Q: What does r2SCAN+rVV10 give for a short-circuited W(110)/Hf0.5Zr0.5O2(001)/W(110) capacitor with a polar Pca2_1 film (8 cation planes thick, ordered alloy, at +2% biaxial strain, bcc W strained to fit the film, abrupt single-domain model, polarization counted from cubic fluorite, at the interface that the polarization points away from) (remark: not checked against measurements)?
A: The 2D density of Zr(film)···W(electrode) close contacts is 13.3 per nm², the minimum Zr(film)–W(electrode) interatomic distance d_min is 2.93 Å and the average Zr(film)–W(electrode) bond length is 3.41 Å.